First-principles data

At the PET-OMAD-S (machine-learned potential) level, Mg<sub>2</sub>Zn<sub>3</sub>Al in No. 166 (biaxially strained by +1.6% in the (0001) plane, cell otherwise fixed) (remark: without LO-TO splitting) shows a highest phonon wavenumber at q = 0 (without LO–TO splitting) of 343 cm⁻¹.
At the hybrid DFT (HSE06) level, Ta<sub>2</sub>V in No. 129 (remark: without LO-TO splitting) shows a highest phonon wavenumber at q = 0 (without LO–TO splitting) of 248 cm⁻¹.
According to PET-OMAD-S (machine-learned potential), AgSbS in No. 12 (at 3 GPa) (remark: doubtful: it relaxed to a cell whose proportions differ from the given one's by over 8%; without LO-TO splitting) has a highest phonon wavenumber at q = 0 (without LO–TO splitting) of 331 cm⁻¹.
At the PET-OMat-S (machine-learned potential) level, Nb2AgC in P63/mmc (remark: without LO-TO splitting) shows a highest phonon wavenumber at q = 0 (without LO–TO splitting) of 644 cm⁻¹.
According to r2SCAN+rVV10, Si<sub>3</sub>Te<sub>4</sub> in No. 166 (remark: without LO-TO splitting) has a highest phonon wavenumber at q = 0 (without LO–TO splitting) of 324 cm⁻¹.
At the DFT (PBEsol) level, GaAlB2P4 in Amm2 (-3% biaxial strain in the (001) plane, other dimensions held) (remark: without LO-TO splitting) shows a highest phonon wavenumber at q = 0 (without LO–TO splitting) of 711 cm⁻¹.
At the DFT (r2SCAN) level, CrNi<sub>2</sub>Ag in No. 123 (at 2.5 GPa) (remark: without LO-TO splitting) shows a highest phonon wavenumber at q = 0 (without LO–TO splitting) of 310 cm⁻¹.
At the DFT (PBEsol) level, YScGe<sub>2</sub>O<sub>7</sub> in No. 5 (under biaxial strain of -0.8% in the (001) plane) (remark: without LO-TO splitting) shows a highest phonon wavenumber at q = 0 (without LO–TO splitting) of 888 cm⁻¹.